First-principles data

tetragonal ZnRh₂NiC (P4/mmm, no. 123) by MS1 -> formation enthalpy -0.01 eV per atom
hexagonal Na₂LiSb (P6₃/mmc, no. 194) by vdW-DF-cx -> formation enthalpy -0.52 eV per atom